First-principles data

Task: estimate the TASK result for C on Si's site near the interface of SiO2 on the polar faces of 4H-SiC (model 3) (5.1 Å into the amorphous SiO2 from interface 1, the Si face, (0001), of 4H-SiC against SiO2, at a site bonded to 4 O) (remark: one site in one model; one charge is only metastable; the same calculation in HSE06 missed its lab check).
Answer: (0/-1) charge transition level above the VBM of 4H-SiC 3.09 eV